Computed values

- N2H4* → 2 NH2* on acac-precovered Ir(111) (1.9 acac/nm²), 1.61 nm² cell, acac: acetylacetonate: optB88-vdW//rev-vdW-DF2 (remark: the same calculation in rev-vdW-DF2 missed its lab check on clean surfaces' barriers) forward activation barrier from the adsorbed reactant 0.18 eV, reverse activation energy relative to the separately adsorbed products 1.15 eV